Computed values

crystal, space group, system, theory, remark, result
PbBi, P4/mmm, "(110) surface, 9.8 Å film", GGA-PBE, -, electronic DOS in a window of about ±0.2 eV centered on the Fermi energy 0.614 states/eV per atom
LaNi2Si2 (lanthanum nickel silicide), I4/mmm, -, r²SCAN, -, electronic DOS in a window of about ±0.2 eV centered on the Fermi energy 0.690 states/eV per atom
NiCo2SiGe, P3m1, "(11-20) surface, 7.6 Å film", rSCAN, -, electronic DOS in a window of about ±0.2 eV centered on the Fermi energy 0.916 states/eV per atom
TiCrN2, P4/mmm, "(110) surface, 8.3 Å film", GGA-PBE, -, electronic DOS in a window of about ±0.2 eV centered on the Fermi energy 0.344 states/eV per atom; spin polarisation in the vicinity of the Fermi level 16.71 %; maximum local spin moment 2.623 μ_B
CoGe, Pm-3m, "(110) surface, 6.1 Å film", GGA-PBEsol, -, electronic DOS in a window of about ±0.2 eV centered on the Fermi energy 0.753 states/eV per atom; spin polarisation in the vicinity of the Fermi level -6.14 %; maximum local spin moment 0.322 μ_B
PtNiSi2 (platinum nickel silicide), Pmc21, -, DFT-LDA, -, electronic DOS in a window of about ±0.2 eV centered on the Fermi energy 0.256 states/eV per atom
PtReS2Te2(110) surface, Imm2, 5.1 Å thin film, GGA-PBEsol, doubtful, electronic DOS in a window of about ±0.2 eV centered on the Fermi energy 0.305 states/eV per atom
half-Heusler NiDySb, -, -, r²SCAN, -, electronic DOS in a window of about ±0.2 eV centered on the Fermi energy 2.442 states/eV per atom; ⟨v_F⟩ 0.356 10⁵ m/s; spin polarisation in the vicinity of the Fermi level -96.99 %; maximum local spin moment 4.905 μ_B
PtPdSi2 (platinum palladium silicide), Pmc21, "(010) surface, 18.0 Å thin film", GGA-PBE, -, electronic DOS in a window of about ±0.2 eV centered on the Fermi energy 0.415 states/eV per atom
NbMo2, P-3m1, "(10-10) surface, 7.9 Å film", GGA-PBEsol, "doubtful: the cells may differ in a second way, such as a distortion that only some of them made, so their differences needn't come from the stated change", electronic DOS in a window of about ±0.2 eV centered on the Fermi energy 0.979 states/eV per atom
Sn2GeSi, P3m1, -, GGA-PBE, -, electronic DOS in a window of about ±0.2 eV centered on the Fermi energy 0.244 states/eV per atom; Hill shear modulus 21.82 GPa; Hill Young's modulus E_H 56.65 GPa; elastic stiffness constant C11 69.71 GPa; elastic stiffness constant C12 34.46 GPa; elastic stiffness constant C13 28.43 GPa
NiPdGeSi, -, "(010) film, with a thickness of about 12 Å, orientation given in the ordered crystal's own axes", r²SCAN, -, electronic DOS in a window of about ±0.2 eV centered on the Fermi energy 0.520 states/eV per atom
tetragonal WSi2(001) surface, -, 11.7 Å thin film, GGA-PBE, -, electronic DOS in a window of about ±0.2 eV centered on the Fermi energy 0.501 states/eV per atom
Zr2CS MAX phase, P63/mmc, -, r²SCAN, -, electronic DOS in a window of about ±0.2 eV centered on the Fermi energy 0.192 states/eV per atom
Ta2NbC3 (tantalum niobium carbide), P-3m1, -, GGA-PBEsol, -, electronic DOS in a window of about ±0.2 eV centered on the Fermi energy 0.303 states/eV per atom; Hill shear modulus 221.6 GPa; Hill Young's modulus E_H 545.1 GPa; elastic stiffness constant C11 617.6 GPa; elastic stiffness constant C12 174.2 GPa; elastic stiffness constant C13 218.7 GPa
HfTiSi (hafnium titanium silicide), Cmcm, -, GGA-PBE, -, electronic DOS in a window of about ±0.2 eV centered on the Fermi energy 1.228 states/eV per atom